First-principles data

1. FeRuP (space group Amm2): RPBE calculated bandgap 0.00 eV
2. gallium mononitride: HSEsol calculated bandgap 3.20 eV [experiment: band gap = 3.45 eV (hexagonal)]